Calculated properties

Q: What does DFT-r2SCAN give for the Σ5 (310)[001] symmetric tilt coincidence-site-lattice boundary in CsCl-type IrAl with Ti occupying the Al site (solute on the Al site 1.3 Å away from the interface plane, boundary area of 0.85 nm² per solute atom) (remark: not checked against measurements)?
A: The segregation energy from substitutional solution in the IrAl bulk (negative when the solute is bound) is 0.02 eV.

Task: estimate the RPBE result for Si substituting for Ir at the metastable form of the coincidence interface of IrAl(110) with O-terminated α-quartz SiO2(0001) (one solute per 1.27 nm² of interface, lattice-matched at 10:6 surface cells with a 0° twist, mismatch strain of 1.4% and -0.6% taken up by SiO2) (remark: not checked against measurements; an idealized interface, with no sites tried inside the SiO2; the partner has distorted; the clean interface may be only metastable).
Answer: min E_seg vs. substitutional solute in bulk IrAl (E_seg < 0: segregation favored) -5.41 eV